## CrIr2Rh [I4/mmm], neutral Ir vacancy, 32-atom cell, from the pure elements
DFT-PBEsol results
E_form: 2.8 eV

## Mo1 Si4 Ti3(110) slab [Cmc2_1], 11.7 Å thick film
WC results
remark: doubtful: it includes the strain energy of another functional's geometry
E_surf: 2.4 J/m2

## Ti2Ru6C [Fm-3m]
MACE-MPA-0 (machine-learned potential) results
Poisson's ratio (Hill): 0.364
longitudinal wave velocity of the polycrystalline aggregate: 6.099 km s⁻¹
transverse sound velocity vt of the polycrystalline aggregate: 2.822 km s⁻¹
Debye temperature from elastic wave velocities: 397.1 K

## In2 Mg1 Sc3, thin (10-10)-oriented layer, ~9 Å thick ({211} of the parent cubic lattice)
hybrid DFT (HSE06) results
density of electronic states g(E) within roughly 0.2 eV on either side of the Fermi level: 0.679 states/eV per atom

## Al5 Ti1 [Cmmm], neutral Al vacancy (site 1 of 3), 36-atom cell, Al-rich growth conditions
DFT (r2SCAN) results
E_form: 1.3 eV

## Ge1 Ni1 P3(010) slab [Cc], 21.1 Å thick film
DFT (r2SCAN) results
calculated energy gap: 0.0 eV

## BiSbSe2Te [R3m], Ti substituting for Sb, 25% Ti
r2SCAN+D3(BJ) results
total magnetic moment per cell: 1 μB
maximum spin magnetic moment on a single atom: 0.847 μB

## MnRhCoZn [F-43m], (110) surface, 6.1 Å film
DFT (LDA) results
remark: doubtful: it includes the strain energy of another functional's geometry
E_surf: 2.7 J/m2

## InSbSnS [R3m]
DFT-PBEsol results
atomic volume: 30 A^3/atom

## scheelite-type calcium molybdenum oxide [I4_1/a], N substituting for O, x_N = 6.25%
DFT-PBEsol results
total magnetic moment per cell: 1 μB
maximum spin magnetic moment on a single atom: 0.457 μB

## Ag5Al [P-62m]
DFT-PBEsol results
atomic volume: 16 A^3/atom

## HfZr2Se2Te4 [P1], Sb substituting for Te (site 1 of 4), 1 in 16
HISS results
density of electronic states g(E) within roughly 0.4 eV on either side of the Fermi level: 0.140 states/eV per atom